{"formula": "ScZr2Co", "sg": "Pnma, No. 62", "case": "(100) surface, film thickness 15.4 Å", "xc": "HSE06", "work function Φ [eV]": 3.47}
{"formula": "Hf5Ga2Sb", "sg": "Fmmm, No. 69", "case": "tin incorporated on the antimony sublattice (SnSb), substituted fraction x = 1/4", "xc": "HSE06", "mean density of states in a window of roughly ±0.4 eV centred on EF [states/eV per atom]": 0.759}
{"formula": "K2RuBr6", "sg": "C2/m, No. 12", "case": "neutral hydrogen in an interstitial position (H_i), 36-atom cell, chemical potentials of the pure elements", "xc": "MS-B86bl", "remark": "doubtful: it includes the strain energy of another functional's geometry", "E_form [eV]": 0.36}
{"formula": "U3Al2Si3", "sg": "I4cm, No. 108", "xc": "PBEsol+SOC", "remark": "doubtful: the result may owe much to the strain of another method's geometry", "highest spin magnetic moment among all atomic sites [μ_B]": 1.216}
{"formula": "IrAl2O6", "sg": "P42/mnm, No. 136", "case": "neutral oxygen vacancy defect (VO) (site 2 of 2), 36-atom cell, chemical potentials of the pure elements", "xc": "rMS-RPBEl", "remark": "doubtful: it includes the strain energy of another functional's geometry", "E_form [eV]": 2.12}
{"formula": "In4AlAs3Sb2", "sg": "R3m", "xc": "PET-OMat-S (machine-learned potential)", "Voigt–Reuss–Hill shear modulus [GPa]": 21.65, "Young's modulus (Voigt–Reuss–Hill average) [GPa]": 55.93, "elastic stiffness constant C11 [GPa]": 75.97, "elastic stiffness constant C12 [GPa]": 29.44, "elastic stiffness constant C13 [GPa]": 26.41, "elastic stiffness constant C33 [GPa]": 86.29}
{"formula": "SrZn3Ga2", "sg": "P6/mmm, No. 191", "case": "neutral oxygen in an interstitial position (O_i), 36 atoms per supercell", "xc": "r2SCAN", "largest host-atom relaxation distance [angstrom]": 0.282}
{"formula": "Ca3MgAg2", "sg": "P4/mmm, No. 123", "case": "(101) surface, film thickness 10.4 Å", "xc": "r2SCAN", "mean density of states in a window of roughly ±0.2 eV centred on EF [states/eV per atom]": 0.716}
{"formula": "BaCa2Mg", "case": "thin film exposing the (110) face, ~12 Å thick, indexed on the ordered crystal's axes, outermost Ca replaced by La", "xc": "r2SCAN", "remark": "doubtful", "mean density of states in a window of roughly ±0.2 eV centred on EF [states/eV per atom]": 1.221}
{"formula": "ordered In0.4Al0.6P0.2As0.8", "sg": "R3m, No. 160", "case": "neutral arsenic vacancy defect (VAs) (next to 4 In), 40-atom cell, chemical potentials of the pure elements", "xc": "HSE06", "remark": "doubtful: it includes the strain energy of another functional's geometry", "E_form [eV]": 2.59}
{"formula": "InAl2NAs2", "sg": "P3m1, No. 156", "case": "(11-20) surface, film thickness 9.6 Å", "xc": "HSE06", "calculated energy band gap [eV]": 1.31}
{"formula": "PbBi2O6", "sg": "P-31m, No. 162", "xc": "optB88-vdW", "average volume per atom [Å3/atom]": 16.8}
{"formula": "Ruddlesden-Popper Sr3Fe2O6", "xc": "AM05", "remark": "not the ground state", "mean density of states in a window of roughly ±0.4 eV centred on EF [states/eV per atom]": 0.426, "spin polarization near EF [%]": -69.14, "highest spin magnetic moment among all atomic sites [μ_B]": 3.400}
{"formula": "TaMoCo4", "sg": "C2/m", "case": "neutral Co-on-Mo antisite, 36-atom cell, from the pure elements", "xc": "PBEsol", "remark": "doubtful: it relaxed to a cell whose proportions differ from the given one's by over 8%", "E_form [eV]": 0.49}
{"formula": "TiCr", "sg": "P63/mmc", "case": "V substituting for Cr, 1 in 18", "xc": "PBEsol", "substitution energy [eV]": 0.22}
{"formula": "Rb2SnBr5Cl", "sg": "I4mm, No. 107", "xc": "HSE06", "average volume per atom [Å3/atom]": 35.2}
{"formula": "CoCu5Al4", "sg": "C2/m, No. 12", "case": "(010) surface, film thickness 5.9 Å", "xc": "r2SCAN", "remark": "doubtful", "spin polarization near EF [%]": -4.21}
{"formula": "Zr3NbC4", "sg": "Cmmm", "case": "B substituting for C (next to 2 Nb and 4 Zr), 6.25% B", "xc": "optB88-vdW", "mean density of states in a window of roughly ±0.4 eV centred on EF [states/eV per atom]": 0.242}
{"formula": "Nb2CoSi2", "sg": "C2/m", "case": "(010) surface, 3.7 Å film", "xc": "HSE06", "mean density of states in a window of roughly ±0.2 eV centred on EF [states/eV per atom]": 0.478}
{"formula": "ordered In0.75Al0.25P0.5Sb0.25As0.25", "sg": "Cm, No. 8", "xc": "PBE0@PBE", "calculated energy band gap [eV]": 1.46}
{"formula": "CaLaS2", "sg": "P4/mmm", "case": "(110) surface, 11.5 Å film", "xc": "r2SCAN", "work function Φ [eV]": 1.81}
{"formula": "YCu3Se3", "sg": "R-3, No. 148", "xc": "DD-r2SCANH", "calculated largest spacing between adjacent energy levels near the Fermi level [eV]": 1.960, "calculated energy gap between occupied and unoccupied states [eV]": 1.960, "observed": "YCu3Se3 (trigonal, P-3): band gap = 0.88 eV (thermal gap from conductivity)"}
{"formula": "Sr2Zn2GeSn", "sg": "P-6m2", "xc": "MACE-MPA-0 (machine-learned potential)", "remark": "without LO-TO splitting", "highest optical phonon frequency at Γ [cm-1]": 195}
{"formula": "tetragonal CeCoSi", "sg": "P4/nmm, no. 129", "case": "neutral Ce-on-Co antisite defect, 24 atoms/cell", "xc": "PBEsol", "mean radial displacement of the defect's first coordination shell (positive outward) [angstrom]": 0.379, "largest host-atom relaxation distance [angstrom]": 0.386}